monoclinic Sr2Ir2InSn3 in Cm by r2SCAN -> unscreened Drude plasma energy 3.96 eV, lowest principal unscreened plasma frequency 3.18 eV, lowest plasmon energy 13.02 eV, plasmonic quality factor −ε1/ε2 at 633 nm 0.05, solar absorptance of an opaque sample 47 %, luminous transmittance T_lum for a 10 nm thin film 36 %